| formula | space group | case | functional | bulk modulus B0 [GPa] |
|---|---|---|---|---|
| tetragonal Al3AgBa | I4mm | - | PET-OMat-S (machine-learned potential) | 50 |
| monoclinic SnFeLaBaO6 | Pc | using the SrLaFeSnO6 cell parameters | PET-OMat-S (machine-learned potential) | 170 |
| Ru3Ge | Pm-3m | - | SevenNet-l3i5 (machine-learned potential) | 289 |
| orthorhombic CuPtCo2 | Pmmm | - | EAM (force field) | 176 |
| monoclinic AlCuTe2 | Pm | - | r2SCAN+D3(BJ) | 25 |
| Fe3Al2Ge | P-3m1 | - | GGA-PBEsol | 204 |
| tetragonal Ni2TaSi2 | I4/mmm | - | GGA-PBEsol | 218 |
| La4Y2Ge3Se3 | P-1 | - | PET-OMAD-S (machine-learned potential) | 59 |
| tetragonal AuFe2Nb3 | P4/mmm | - | GGA-PBEsol | 214 |
| cubic Hf4BP3 | Pm-3m | - | vdW-DF3-opt1 | 162 |
| trigonal AsS2 | P-3m1 | - | rev-vdW-DF2 | 39 |
| rhombohedral ordered Sn0.2Si0.8C | R3m | - | PET-OMat-S (machine-learned potential) | 179 |
| rhombohedral Zn2HgBe2Se5 | R3m | - | SevenNet-l3i5 (machine-learned potential) | 55 |
| Hf5Ti3Ta6 | Pm | - | PET-OMat-S (machine-learned potential) | 129 |
| Sc3Ga | Pm-3m | - | MACE-MPA-0 (machine-learned potential) | 66 |
| tetragonal ordered Ba0.5Sr0.5O | P4/mmm | - | GGA-PBEsol | 84 |
| trigonal Cr4V2C3N3 | P3m1 | - | PET-OMat-S (machine-learned potential) | 352 |
| orthorhombic Hg6NbZr | Amm2 | - | PET-MAD-S 1.6 (machine-learned potential) | 91 |
| Rh3ReAs4 | Pm | - | r²SCAN | 178 |
| MgCu2I4 | I-42m | - | GFN1-xTB (tight binding) | 20 |
| trigonal Ni3CoSiGe | P3m1 | - | MACE-MPA-0 (machine-learned potential) | 188 |
| tetragonal Ga2BP2As | I-4m2 | - | r²SCAN | 100 |
| cubic TlRhVLi | F-43m | using the LiTaRhTl cell parameters | GGA-PBEsol | 107 |
| monoclinic CdBaGeS4 | P21/m | - | PET-OMAD-S (machine-learned potential) | 31 |
| tetragonal InAuPd2 | P4/mmm | - | GGA-PBEsol | 168 |
| cubic GaIr7 | Fm-3m | - | r²SCAN | 343 |
| hexagonal CuTaSi | P63/mmc | using the HfCuSi cell parameters | SevenNet-0 (machine-learned potential) | 74 |
| Ru5CuAl6 | Cmmm | - | PET-OMat-S (machine-learned potential) | 180 |
| tetragonal Ni3PdCo3Fe7 | P4mm | - | GGA-PBEsol | 114 |
| orthorhombic Mo5Nb | Cmmm | - | HSE | 270 |
| cubic Lu2CaO4 | Fd-3m | - | r²SCAN | 130 |
| hexagonal Ni7Si | P-6m2 | - | LDA | 257 |